YPd2Cd (space group Fm-3m) / r²SCAN / bulk modulus B0: 108 GPa
NiHg2 (space group P4/mmm) / r²SCAN / bulk modulus B0: 90 GPa
L12 ScPt3 / GGA-PBE / bulk modulus B0: 200 GPa
BaPbAs (space group P4/nmm) / r²SCAN / bulk modulus B0: 34 GPa
RhIrSb2 (space group P21/m), no spin / r²SCAN / bulk modulus B0: 153 GPa
ErB2C2 (space group P4/mbm) / GGA-PBE / bulk modulus B0: 183 GPa
B2 NiAl (space group Pm-3m) / r²SCAN / bulk modulus B0: 178 GPa [experiment: bulk modulus = 166 GPa]
ScAgSi (space group P-62m) / r²SCAN / bulk modulus B0: 109 GPa
GdCo2Ni2B4 (space group Pmmn) / r²SCAN / bulk modulus B0: 223 GPa
CdInGaS4 (space group R3m) / r²SCAN+rVV10 / bulk modulus B0: 41 GPa
EuZn2P2 (space group P-3m1) / r²SCAN / bulk modulus B0: 72 GPa
MgRuCuGa (space group F-43m) / r²SCAN / bulk modulus B0: 143 GPa
BaPb2IF5 (space group P4/nmm) / r²SCAN / bulk modulus B0: 39 GPa
EuYbAg2Sb2 (space group P3m1) / r²SCAN / bulk modulus B0: 52 GPa
PbUTe2O8 (space group P21/c) / r²SCAN+rVV10 / bulk modulus B0: 43 GPa
BiGeTe3 (space group R-3) / r²SCAN+rVV10 / bulk modulus B0: 24 GPa